{"formula": "Al(CH₃)₂Cl on Al-terminated RuAl(100) with 14.9 preadsorbed Al atoms per nm²", "case": "1.07 nm² cell", "xc": "rev-vdW-DF2", "remark": "the layer is metastable", "q_ads (Bader) [e]": -0.25, "work function change upon adsorption, ΔΦ [eV]": 0.20, "harmonic ν_max of the adsorbate [cm⁻¹]": 3012}
{"formula": "NiSi", "sg": "Pnma", "case": "I trapped at a vacancy of Si, I next to 6 Ni and 3 Si, including the vacancy's formation, I taken from I2 gas, removed Si referred to the pure element", "xc": "r²SCAN+rVV10 on rescaled r²SCAN geometries", "remark": "not checked against measurements", "solution energy E_sol excluding zero-point energy [eV]": 3.98, "solution energy with zero-point vibrational energy (ZPVE) evaluated at the r2SCAN level [eV]": 4.01}